formula	symmetry	case	method	remark	result
wurtzite GaN	P63mc	interstitial Mo, in its lowest form at each charge	DFT (r2SCAN)	not checked against measurements	relaxation volume for q = +1, E_F at the VBM 18.8 Å³; trace of the relaxation volume tensor for q = +1, E_F at the CBM 24.5 Å³; strain derivative of the defect formation energy, dE_f/dε, for biaxial tension in the (001) plane, q = +1, E_F at the VBM -427 meV/%; formation energy change per unit tensile strain under [100] uniaxial stress, q = +1, E_F at the valence band maximum -144 meV/%
amorphous In-Ga-Zn oxide (In:Ga:Zn = 1:3:2)	-	O atom (neighbours Ga at 1.87 Å (which has 4 O), Zn at 2.00 Å (5 O), In at 2.12 Å (5 O)), defect-free, quenched sample 1, 1 eV broadening, energy scale calibrated to ZnO's measured peak	r²SCAN with half a core hole	such values missed their lab check; a learned potential made the glass	rising-edge energy at 0.25 Mb in the O K-edge absorption spectrum 531.39 eV; centre of gravity of the oxygen K-edge X-ray absorption spectrum over 528–548 eV 538.93 eV; energy of the 1st of 3 peaks in the oxygen K-edge X-ray absorption spectrum 533.6 eV; energy of the 2nd of 3 peaks in the O K-edge XANES 537.7 eV; O K-edge XANES peak position (peak 3 of 3) 540.1 eV
clean MgO(100) surface	-	N atom (in C2H6N; bonded to 2 C, and to Mg of the surface) of the adsorbed product of the step SiMe3(NMe2) → SiMe3* + NMe2*, at a coverage of 0.71/nm²	r²SCAN ΔSCF on r²SCAN+rVV10 geometries	not checked against measurements; the product may have lower forms	N 1s core-level shift relative to N bonded to 2 C and one Si in gas-phase SiMe3(NMe2) -3.28 eV; initial-state term of the nitrogen 1s core-level shift (CLS), taking nitrogen bonded to 2 C and Si in an isolated (CH₃)₃SiN(CH₃)₂ molecule as zero -2.14 eV; relaxation contribution to the N 1s XPS chemical shift (referenced to N with 2 C and one Si as bonded neighbors in TMSDMA vapor) -1.14 eV
Nb2N	P-31m	Al on N's site, the lowest of the inequivalent sites, rich limits set by the pure elements or spontaneous vacancies, ignoring other compounds	PBEsol on r²SCAN geometries	not checked against measurements	defect formation energy of dissolved Al, Nb-rich chemical potentials, bulk Al reference 3.74 eV; defect formation energy of dissolved Al, N-rich chemical potentials, bulk Al reference 6.95 eV
gaseous Mo(EtCp)(CO)	-	name: carbonyl(ethylcyclopentadienyl)molybdenum	B2GP-PLYP-D3(BJ)//ωB97X-D3(BJ)	not checked against measurements; a ground state's spin is unsure; spin-contaminated; an electronic state is unsure	vertical detachment energy (VDE) of the anion 0.83 eV
1 ML H(fcc)/Ru(0001)	-	C atom (in C2H3; bonded to H and C, and to 3 Ru of the surface) of reacted C2H2 (turned into C2H3 (with H from the slab, on Ru)), at a coverage of 0.99/nm²	PBEsol ΔSCF on r²SCAN+rVV10 geometries	not checked against measurements; other products may be lower	ΔE_B(C 1s) relative to C2H2(g) (C bound to H and C) after adding Φ of the adsorbate-free surface -2.31 eV
amorphous InGaZnO4 generated with a cooling rate of 270 K/ps	-	In atom (with a share of the trapped electrons; neighbours O at 2.09, 2.22, 2.25 and 2.26 Å; nearest metal In at 2.68 Å; 2.05 Å from the defect) at an O vacancy (charge 0; the missing O was bonded to 3 In and 1 Ga; nearest metals In at 1.5 Å, In at 2.1 Å, In at 2.4 Å, Ga at 2.8 Å and In at 3.7 Å)	HSE06 on r²SCAN geometries	such values missed their lab check, which had only other elements; a learned potential made the glass	¹¹⁵In C_Q -421 MHz; electric field gradient asymmetry parameter 0.42
gaseous GeFI	-	name: fluoroiodogermylene	CCSD(T)//ωB97X-D3(BJ)	not checked against measurements	AIE 9.37 eV; adiabatic electron affinity (AEA) 1.41 eV
diamond cubic elemental silicon	-	Be_Si defect, charge -1, spin 1/2, about C3v symmetry, nucleus: Be with 4 Si at 2.20 to 2.37 Å, part of the defect, 2.37 Å from the atom with the most spin	hybrid DFT (HSE06)	probably depends on the cell's size	principal ⁹Be hyperfine value (smallest in size) -0.05 MHz; principal ⁹Be hyperfine value (middle in size) -0.05 MHz; principal ⁹Be hyperfine value (largest in size) -5.40 MHz
second transition state for Si–O bond cleavage by aqueous F⁻ in the SiO2 cluster model Si(OH)3-OSi(OH)3	-	6 further explicit waters, etchant at 1 mol/L, associative path; at this point: Si-O breaks	ωB97M-V/SMD//B3LYP-D4	-	Wiberg bond index of the Si–O bond to the leaving group 0.20; IAO-derived charge of the silicon center 1.95 e; IAO partial charge of the leaving oxygen atom -1.05 e
gas-phase ion-pair formation e⁻ + SiF(NMe2)3 → Si(NMe2)3⁺ + F⁻ + e⁻	-	-	PBE0-D3(BJ)//ωB97X-D3(BJ)	not checked against measurements	thermodynamic threshold energy at 0 K 8.51 eV
wz-AlN:Ca,Zr with 25% Ca and 25% Zr as percentages of all cation sites	-	zero stress, one Al24Ca12Zr12N48 special quasirandom structure (SQS), single-domain	DFT (PBEsol)	not checked against measurements	C11 212 GPa; C12 127 GPa; C13 103 GPa; C33 126 GPa; C44 73 GPa
amorphous In-Ga-Zn oxide (In:Ga:Zn = 2:2:1)	-	O atom (bonded to 1 In and 2 Ga at 1.85 to 2.05 Å), defect-free, quenched sample 8	DFT (r2SCAN)	such values missed their lab check; a learned potential made the glass	¹⁷O QCC (C_Q) 4.72 MHz; electric field gradient asymmetry parameter 0.23
Si2Cl6 adsorbed on Si-terminated CoSi2(111) precovered with 2.0 Co(Cp) per nm²	-	1.49 nm² cell	rev-vdW-DF2	this method missed its lab check on clean surfaces; the clean surface's cell may differ in width	change in adsorption energy relative to the clean surface (positive = weaker binding) -0.12 eV
amorphous ternary oxide containing gallium and zinc in a mole ratio of 1 to 5	-	Zn atom (bonded to 4 O; to 5 O without the defect; 2.72 Å from the defect) at an O vacancy (charge +2; the missing O was bonded to 4 Zn; nearest metals Zn at 1.9 Å, Zn at 2.4 Å, Zn at 2.7 Å, Zn at 2.8 Å and Ga at 3.1 Å)	DFT (r2SCAN)	not checked against measurements; a learned potential made the glass; includes a lasting rearrangement of the glass; without the cell's charged background, about 0.2 eV higher per unit of positive charge; with the core hole its sign may differ	initial-state chemical shift of the Zn 1s binding energy from its mean in the defect-free film 0.04 eV; initial-state Zn 1s core-level shift (CLS) from the same atom's binding energy in the pristine structure -0.34 eV
alpha-quartz silicon dioxide	P3_221, no. 154	Te_O defect, spin state with total moment 2 μB for defect charge +2 and 1 μB for defect charge +1, metastable form of the defect at charge +1	HISS	such values missed their lab check	Franck–Condon shift d_FC in charge state +2, from the geometry of charge state +1 1.06 eV; mean number of phonons emitted (Huang–Rhys factor) on relaxing in charge state +2 from the charge +1 geometry 33; energy of the effective phonon mode at charge +2, 1D configuration coordinate for the +2/+1 transition 24 meV; Franck–Condon shift d_FC in charge state +1, from the geometry of charge state +2 1.07 eV; mean number of phonons emitted (Huang–Rhys factor) on relaxing in charge state +1 from the charge +2 geometry 34; energy of the effective phonon mode at charge +1, 1D configuration coordinate for the +2/+1 transition 23 meV